Simulation summary

PBEsol ΔSCF on r²SCAN+rVV10 geometries gives a C atom (in a molecule with no bond to the surface; bonded to O and Co; one of 6 alike) of intact adsorbed dicobalt hexacarbonyl tert-butylacetylene on amorphous SiO2 with 4.1 OH per nm² (coverage 0.69 per nm²) (remark: its lab check passed, but had no case like this; one small patch, and a learned potential made the glass; the surface is metastable, as it has a lower form; less sure, as electrons probably drifted into a level that the hole pulls down) a C 1s core-level binding energy (CLBE, from the surface's pre-adsorption vacuum level, aligned to one measured peak) of 292.65 eV.
LAK on r²SCAN geometries gives a Zn atom (bonded to 4 O; 3.84 Å from the defect) at interstitial H (charge +1; as a hydroxyl; nearest metals Zn at 2.4 Å, Zn at 2.5 Å, Zn at 2.6 Å, In at 2.7 Å and Zn at 2.9 Å) in amorphous InGaZnO4 (remark: such values missed their lab check; a learned potential made the glass; includes a lasting rearrangement of the glass) a ⁶⁷Zn C_Q of -27.0 MHz.
r²SCAN on r²SCAN+rVV10 geometries predicts that a freestanding (111)-oriented HfO2 thin film 5 cation layers thick, cut from the ferroelectric orthorhombic Pca2_1 phase (biaxially strained by +1.5%, bare surfaces, polar axis [001]) (remark: not checked against measurements; includes the effect of the field from its faces' net charge) has a slab excess energy over the equally strained bulk, divided by the combined area of both faces of 1.538 J/m² and an excess energy over the strain-free bulk monoclinic polymorph (P21/c) of 518.2 meV per cation.